Computed values

Compound  Space group  Theory  Remark  Mean electron mass [electron masses]
TiSi3C4  P-4m2  AK13  -  0.42
GeSc4STe6  P-3m1  r²SCAN+rVV10  doubtful: the gap is so narrow that the bands may be inverted  0.80
CuAlSeS  Pm  GGA-PBEsol  -  0.66
monoclinic SrCaHf3O8  Cm, monoclinic  GGA-PBEsol  -  1.04